First-principles data

We ran r²SCAN+rVV10//rev-vdW-DF2 on the Ru(0001) surface step HCHO(a) → CH2(a) + O(a) (1.9 MeCp/nm² preadsorbed) (in-plane cell area 1.59 nm²) (remark: the same calculation in rev-vdW-DF2 missed its lab check on clean surfaces' barriers; the clean surface's cell may differ in width) and found that its ΔETS relative to the clean surface (gas-phase reference for both) is -0.03 eV.
We ran optB88-vdW//rev-vdW-DF2 on the reaction Rh(hfac)(CO)2* → Rh(CO)2* + hfac* on Rh(111) precovered with 10.2 Si per nm² (1.57 nm² cell, hfac: hexafluoroacetylacetonate) (remark: the same calculation in rev-vdW-DF2 missed its lab check on clean surfaces' barriers; it binds differently on the clean surface) and found that its ΔETS relative to the clean surface (gas-phase reference for both) is -0.35 eV.